Calculated properties

crystal; space group; functional; result
BiCu2Te2; P63/mmc; r2SCAN+rVV10; "magnitude of the Cu quadrupole coupling constant 10.0 MHz; highest ν_NQR(Cu) 5.01 MHz; tellurium electric field gradient (V_zz) 7.63 ×10²¹ V/m²; Te quadrupolar asymmetry parameter η_Q 0.00"
Zr2Co3Si; P63/mmc; r2SCAN; "magnitude of the Co quadrupole coupling constant 17.1 MHz; highest ν_NQR(Co) 3.60 MHz; silicon electric field gradient (V_zz) -1.47 ×10²¹ V/m²; Si quadrupolar asymmetry parameter η_Q 0.00"
LiSrRu2O8; C2/m; r2SCAN; "magnitude of the Sr quadrupole coupling constant 63.8 MHz; highest ν_NQR(Sr) 10.5 MHz; ruthenium electric field gradient (V_zz) -2.90 ×10²¹ V/m²; Ru quadrupolar asymmetry parameter η_Q 0.38; magnitude of the Ru quadrupole coupling constant 32.3 MHz; highest ν_NQR(Ru) 9.43 MHz"
MgIn6Cl8; R-3; r2SCAN+rVV10; "magnitude of the In quadrupole coupling constant 123 MHz; highest ν_NQR(In) 20.3 MHz"
Y3NiRu; Pmmn; r2SCAN; "magnitude of the Ru quadrupole coupling constant 69.1 MHz; highest ν_NQR(Ru) 19.9 MHz"
Ca2CoPt3Si4; P-4m2; r2SCAN; "magnitude of the Co quadrupole coupling constant 33.3 MHz; highest ν_NQR(Co) 7.14 MHz"
Rb2HgGeO4; I-4; r2SCAN; "magnitude of the O quadrupole coupling constant 6.10 MHz; highest ν_NQR(O) 1.77 MHz"
Cs2PtVS4; Fddd; r2SCAN+rVV10; "magnitude of the V quadrupole coupling constant 3.87 MHz; highest ν_NQR(V) 0.799 MHz; sulfur electric field gradient (V_zz) 9.03 ×10²¹ V/m²; S quadrupolar asymmetry parameter η_Q 0.47; magnitude of the S quadrupole coupling constant 15.2 MHz; highest ν_NQR(S) 7.85 MHz"